PtRhNiAl3 (space group P4mm) by PBEsol => second-order elastic constant C33 222.5 GPa, second-order elastic constant C44 108.3 GPa, Hill-averaged Poisson ratio 0.352, longitudinal wave speed cL in a polycrystal 5.499 km/s, polycrystalline shear wave velocity 2.628 km/s, elastic Debye temperature θD 373.4 K